Q: What does PET-OMAD-S (machine-learned potential) give for CaMoS2Cl (space group I-4m2) (-3% uniaxial strain along [100])?
A: The strain energy is 4.389 meV per atom and the σ (uniaxial, tension positive) is -1.881 GPa.

Task: estimate the PBE+D3(BJ) result for 1T-SnSSe ((0001)-plane biaxial strain: -0.75%).
Answer: strain energy 1.142 meV per atom and average of the two in-plane principal stresses (tension taken as positive) -1.000 GPa

Task: estimate the PET-OMAD-S (machine-learned potential) result for tetragonal HfNi2Si2 (space group I4/mmm) ((001)-plane biaxial strain: -1.2%).
Answer: strain energy 2.342 meV per atom and average of the two in-plane principal stresses (tension taken as positive) -2.147 GPa

Q: What does SevenNet-l3i5 (machine-learned potential) give for rhombohedral Sb2B3N5 (space group R3m) (+1% strain applied along the [0001] axis)?
A: The strain energy is 1.384 meV per atom and the σ (uniaxial, tension positive) is 4.481 GPa.

Task: estimate the PBE result for a 2D form of GaAsP2 (uniaxial Δa/a_0 = +0.75%, with a the shortest lattice vector).
Answer: strain energy 0.388 meV per atom and 2D uniaxial stress σ (positive in tension) 0.551 N/m

Task: estimate the PET-OMat-S (machine-learned potential) result for cubic LaB6 (space group Pm-3m) (+1.5% strain along [001], no Poisson relaxation).
Answer: strain energy 3.094 meV per atom and σ (uniaxial, tension positive) 6.485 GPa

Task: estimate the GFN1-xTB (tight binding) result for wurtzite GaP ((0001)-plane biaxial strain: -1%).
Answer: strain energy 2.306 meV per atom and average of the two in-plane principal stresses (tension taken as positive) -1.657 GPa

Task: estimate the PBE result for trigonal ordered In0.5Ga0.5N (space group P3m1) (+1% strain along [0001], no Poisson relaxation).
Answer: strain energy 1.111 meV per atom and σ (uniaxial, tension positive) 2.773 GPa

Task: estimate the GFN1-xTB (tight binding) result for trigonal ordered GaP0.5As0.5 (space group P3m1) ((0001)-plane biaxial strain: +1.5%).
Answer: strain energy 4.498 meV per atom and average of the two in-plane principal stresses (tension taken as positive) 2.025 GPa

Q: What does PET-OMAD-S (machine-learned potential) give for rhombohedral Al2NP (space group R3m) (-0.5% strain applied along the [1-100] axis)?
A: The strain energy is 0.124 meV per atom and the σ (uniaxial, tension positive) is -0.626 GPa.

Task: estimate the rigid-ion Morse (force field) result for β-CuAlO2 ((010)-plane biaxial strain: +3%) (remark: doubtful: it relaxed to a cell whose proportions differ from the given one's by over 8%).
Answer: strain energy 10.94 meV per atom and average of the two in-plane principal stresses (tension taken as positive) 6.722 GPa

Task: estimate the MACE-MPA-0 (machine-learned potential) result for Zr2CN (space group P4/mmm) (-3% uniaxial strain along [001]).
Answer: strain energy 18.33 meV per atom and σ (uniaxial, tension positive) -16.07 GPa

Task: estimate the MACE-MPA-0+D3(BJ) (machine-learned potential) result for beta-Si3N4 (space group P63/m) (+1.2% biaxial strain in the (0001) plane).
Answer: strain energy 5.066 meV per atom and average of the two in-plane principal stresses (tension taken as positive) 6.404 GPa

Q: What does PBEsol give for Na2TaNbO6 (space group Fm-3m) (+1% uniaxial strain along [110])?
A: The strain energy is 0.826 meV per atom and the σ (uniaxial, tension positive) is 2.368 GPa.

Task: estimate the PET-OMat-S (machine-learned potential) result for a 2D form of Hf4PtS8TeSe (+1.5% in-plane biaxial strain).
Answer: strain energy 3.708 meV per atom and mean normal membrane stress (tension positive) 1.019 N/m

Q: What does PET-MAD-S 1.6 (machine-learned potential) give for monoclinic TiNb2TaC4 (space group P2/m) ((010)-plane biaxial strain: -0.8%)?
A: The strain energy is 2.167 meV per atom and the average of the two in-plane principal stresses (tension taken as positive) is -4.059 GPa.

Task: estimate the Tersoff (force field) result for wurtzite SiGe (space group P63mc) (-2.25% uniaxial strain along [1-100]).
Answer: strain energy 4.945 meV per atom and σ (uniaxial, tension positive) -3.272 GPa

Task: estimate the SevenNet-l3i5 (machine-learned potential) result for Li4MoFe3P4 (space group Amm2) (-3% biaxial strain in the (100) plane, other dimensions held).
Answer: strain energy 14.79 meV per atom and average of the two in-plane principal stresses (tension taken as positive) -5.976 GPa

Q: What does PBE give for Al2AsP (space group R3m) (+1.5% biaxial strain in the (11-20) plane)?
A: The strain energy is 4.866 meV per atom and the average of the two in-plane principal stresses (tension taken as positive) is 2.304 GPa.

Task: estimate the AM05 result for Hg4ZnTe5 (space group I-4m2) (+2.25% biaxial strain in the (110) plane).
Answer: strain energy 4.305 meV per atom and average of the two in-plane principal stresses (tension taken as positive) 0.878 GPa

Task: estimate the optB86b-vdW result for Cd2OS (space group P3m1) (+2.4% biaxial strain in the (0001) plane).
Answer: strain energy 6.535 meV per atom and average of the two in-plane principal stresses (tension taken as positive) 2.106 GPa

Task: estimate the MACE-MPA-0 (machine-learned potential) result for monoclinic Au7Zn (space group P2/m) (-1.5% strain applied along the [010] axis).
Answer: strain energy 0.502 meV per atom and σ (uniaxial, tension positive) -0.635 GPa

Q: What does CHGNet 0.3.0 (machine-learned potential) give for monoclinic CoNiO2 (space group P2/m) ((010)-plane biaxial strain: -3%) (remark: doubtful)?
A: The strain energy is 9.034 meV per atom and the average of the two in-plane principal stresses (tension taken as positive) is -5.378 GPa.

Task: estimate the PET-MAD-S 1.6 (machine-learned potential) result for orthorhombic Na3Ag2F5 (space group Immm) (-1% strain applied along the [001] axis).
Answer: strain energy 0.176 meV per atom and σ (uniaxial, tension positive) -0.428 GPa